{"compound": "alpha-GaN", "system": "S–Sc defect pair (S_{N}–Sc_{Ga}), net charge +1 e", "method": "r²SCAN", "remark": "such values missed their lab check, which had only other elements", "initial-state Ga 2p core-level shift (CLS) in binding energy vs. pristine bulk, mean over 3 atoms 2.9 Å from the defect centre [eV]": 0.78, "initial-state Ga 2p core-level shift (CLS) in binding energy vs. pristine bulk, mean over 3 atoms 3.8 Å from the defect centre [eV]": 0.47, "Ga 2p initial-state CLS (binding-energy scale, perfect-crystal reference) of one atom at a distance of 5.7 Å from the defect centre [eV]": 0.54}